Compound, Space group, Theory, ΔH_mix relative to Sr₄SiGeO₈ (F222) and Ca₄SiGeO₈ (F222) [meV per atom]
Ca₂GeO₈SiSr₂, "C2, no. 5", BLYP+D3(BJ), -3.188